Within r²SCAN+rVV10, YZrBi [P4/nmm] is found to have an yttrium 4d occupation number per atom of 2.2, an EF-referenced center of mass of the occupied Y 4d partial DOS of -1.96 eV, a zirconium 4d occupation number per atom of 3.2, an EF-referenced center of mass of the occupied Zr 4d partial DOS of -1.45 eV, a bismuth 6s occupation number per atom of 1.5 and an EF-referenced center of mass of the occupied Bi 6s partial DOS of -11.67 eV.
Y3Ge [No. 86] was studied in r²SCAN, where its yttrium 4d occupation number per atom equals 2.0, its EF-referenced center of mass of the occupied Y 4d partial DOS equals -1.37 eV, its germanium 4s occupation number per atom equals 1.4, its EF-referenced center of mass of the occupied Ge 4s partial DOS equals -8.41 eV, its germanium 4p occupation number per atom equals 3.3 and its EF-referenced center of mass of the occupied Ge 4p partial DOS equals -2.24 eV.